Calculated properties

triclinic Ga6P3As2Sb (P1) | DFT-PBEsol (remark: doubtful: it relaxed to a cell whose proportions differ from the given one's by over 8%) | cell volume per atom 22.2 Å³/atom